Computed values

Compound	Space group	Case	Theory	Result
Co1 Ni1 Ru1 Si6	Imm2	-	MACE-MPA-0 (machine-learned potential)	Hill-averaged shear modulus G<sub>H</sub> 31.41 GPa; VRH-averaged elastic modulus E 88.78 GPa; ν<sub>H</sub> 0.413; polycrystalline longitudinal sound velocity 6.416 km/s; polycrystalline transverse sound velocity 2.470 km/s; θ<sub>D</sub> from elastic constants 347.0 K
C1 Ga1 Mn1 Mo1	P-3m1	-	PET-OMat-S (machine-learned potential)	Hill-averaged shear modulus G<sub>H</sub> 86.80 GPa; VRH-averaged elastic modulus E 224.5 GPa; single-crystal elastic constant C11 279.0 GPa; single-crystal elastic constant C12 100.6 GPa; single-crystal elastic constant C13 150.8 GPa; single-crystal elastic constant C33 273.7 GPa
Pd1 Ta3	Cmmm	at a pressure of 8 GPa	PET-OMat-S (machine-learned potential)	Hill-averaged shear modulus G<sub>H</sub> 68.08 GPa; VRH-averaged elastic modulus E 185.4 GPa; ν<sub>H</sub> 0.362; polycrystalline longitudinal sound velocity 4.419 km/s; polycrystalline transverse sound velocity 2.055 km/s; θ<sub>D</sub> from elastic constants 269.5 K
Cl1 F6 Rb1	R-3m	-	DFT (PBEsol)	Hill-averaged shear modulus G<sub>H</sub> 6.40 GPa; VRH-averaged elastic modulus E 16.71 GPa; single-crystal elastic constant C11 24.67 GPa; single-crystal elastic constant C12 10.11 GPa; single-crystal elastic constant C13 7.75 GPa
B2 O6 Sr3	R-3c	-	DFT (PBEsol)	Hill-averaged shear modulus G<sub>H</sub> 28.16 GPa; VRH-averaged elastic modulus E 75.74 GPa; single-crystal elastic constant C11 193.4 GPa; single-crystal elastic constant C12 106.0 GPa; single-crystal elastic constant C13 42.52 GPa
SrMg2Au2Al2	R-3m	-	PET-MAD-S 1.6 (machine-learned potential)	Hill-averaged shear modulus G<sub>H</sub> 32.09 GPa; VRH-averaged elastic modulus E 81.63 GPa; single-crystal elastic constant C11 132.8 GPa; single-crystal elastic constant C12 52.27 GPa; single-crystal elastic constant C13 31.84 GPa; single-crystal elastic constant C33 71.86 GPa
Mg1 Pt2	Fd-3m	cell parameters taken from MgNi<sub>2</sub>	EAM (force field)	Hill-averaged shear modulus G<sub>H</sub> 62.12 GPa; VRH-averaged elastic modulus E 172.4 GPa; single-crystal elastic constant C11 351.2 GPa; single-crystal elastic constant C12 207.4 GPa; single-crystal elastic constant C44 56.33 GPa; ν<sub>H</sub> 0.388
Cd3HgSe4	R3m	-	Stillinger-Weber (force field)	Hill-averaged shear modulus G<sub>H</sub> 27.70 GPa; VRH-averaged elastic modulus E 70.78 GPa; single-crystal elastic constant C11 92.95 GPa; single-crystal elastic constant C12 34.59 GPa; single-crystal elastic constant C13 31.62 GPa; single-crystal elastic constant C33 95.94 GPa
Ag4 Hf1 Sc5	P4/mmm	-	PET-OMat-S (machine-learned potential)	Hill-averaged shear modulus G<sub>H</sub> 31.17 GPa; VRH-averaged elastic modulus E 82.45 GPa; single-crystal elastic constant C11 105.8 GPa; single-crystal elastic constant C12 60.12 GPa; single-crystal elastic constant C13 67.07 GPa; single-crystal elastic constant C33 97.71 GPa
Lu3 Ni2 Pd1	P4/mmm	-	MACE-MPA-0 (machine-learned potential)	Hill-averaged shear modulus G<sub>H</sub> 36.13 GPa; VRH-averaged elastic modulus E 96.05 GPa; single-crystal elastic constant C11 152.8 GPa; single-crystal elastic constant C12 62.64 GPa; single-crystal elastic constant C13 66.08 GPa; single-crystal elastic constant C33 148.8 GPa
Au1 Ba1 P1	I-4m2	-	PET-OMat-S (machine-learned potential)	Hill-averaged shear modulus G<sub>H</sub> 25.19 GPa; VRH-averaged elastic modulus E 64.96 GPa; single-crystal elastic constant C11 80.54 GPa; single-crystal elastic constant C12 40.76 GPa; single-crystal elastic constant C13 27.70 GPa; single-crystal elastic constant C33 110.5 GPa
Se1 Te2 Ti3	R32	cell parameters taken from Zr<sub>3</sub>Te<sub>2</sub>Se	PET-OMat-S (machine-learned potential)	Hill-averaged shear modulus G<sub>H</sub> 40.83 GPa; VRH-averaged elastic modulus E 94.09 GPa; single-crystal elastic constant C11 83.02 GPa; single-crystal elastic constant C12 12.01 GPa; single-crystal elastic constant C13 24.98 GPa; single-crystal elastic constant C33 129.8 GPa